## Mg14CdZnO16 in Pmmm
DFT (r2SCAN) results
hydrostatic pressure coefficient of the energy gap: 29.1 meV/GPa
computed band gap volume deformation potential: -4.84 eV
hydrostatic bulk modulus: 166 GPa